Formula & Symmetry & Functional & Result \\
\hline
Cs$_3$NpSb$_2$Te$_6$ & C2/m, no. 12 & r2SCAN+rVV10 & ΔE$_{hull}$ 21 meV/atom \\
SmMgTl & P$\bar{6}$2m, no. 189 & r2SCAN meta-GGA & ΔE$_{hull}$ 0.0 meV/atom; spin-orbit-corrected formation energy per atom -0.497 eV atom⁻¹ \\
Tm$_3$Sb & P4$_2$/n, no. 86 & r2SCAN+rVV10 & ΔE$_{hull}$ 16 meV/atom \\
LiAl$_2$Br$_8$ & C2/m, no. 12 & r2SCAN+rVV10 & ΔE$_{hull}$ 70 meV/atom; density of states at the Fermi energy 0.33 per eV per atom; unenhanced Sommerfeld coefficient γ 8.5 mJ/(mol K²) \\
La$_2$Ni$_3$CuAs$_4$ & P$\bar{4}$m2, no. 115 & r2SCAN meta-GGA & ΔE$_{hull}$ 3 meV/atom \\
Mo2SbO8 & C2/m & r2SCAN+U+rVV10 & ΔE$_{hull}$ 107 meV/atom; volumetric mass density 5.32 g/cm³; spin-orbit-corrected formation energy per atom -1.697 eV atom⁻¹ \\
Ca2La2N3 & C2/m & r2SCAN meta-GGA & ΔE$_{hull}$ 18 meV/atom; crystal binding energy relative to isolated atoms 5.01 eV atom⁻¹; volumetric mass density 4.70 g/cm³ \\
VPdAu$_2$ & P2$_1$/m, no. 11 & r2SCAN meta-GGA & ΔE$_{hull}$ 48 meV/atom \\
Cr6Rh5Ir & Immm & r2SCAN meta-GGA & ΔE$_{hull}$ 10 meV/atom \\
YIn8 & I4/mmm & r2SCAN meta-GGA & ΔE$_{hull}$ 92 meV/atom \\
RbNaBiF$_6$ & P$\bar{3}$1c, no. 163 & r2SCAN meta-GGA & ΔE$_{hull}$ 72 meV/atom; crystal binding energy relative to isolated atoms 3.63 eV atom⁻¹; volumetric mass density 3.96 g/cm³; spin-orbit-corrected formation energy per atom -2.526 eV atom⁻¹ \\
Ba$_2$MoF$_8$ & C2/m, no. 12 & r2SCAN+U & ΔE$_{hull}$ 34 meV/atom \\